orthorhombic HfZrPt₂Ga₄ (space group Amm2) was studied in r2SCAN, where its mean distance from Hf to its 17 nearest neighbours equals 3.144 Å.